Calculated properties

Within HSE06-D3(BJ)//r²SCAN+rVV10, the reaction O-H* + MoCl5 → O-MoCl4* + HCl at a full inhibitor layer of aniline (bound by aniline + OH* → C6H6N* + H2O; 2.7 per nm²), less one molecule per cell, on amorphous MoO3, OH coverage 4.1 nm⁻² (native MoOx model) (supercell area of 1.46 nm²) (remark: not checked against measurements; one patch of a glass that a learned potential made; the separated products may be too high) is found to have a reaction energy (from the separated reactants to the separated products) of -1.20 eV.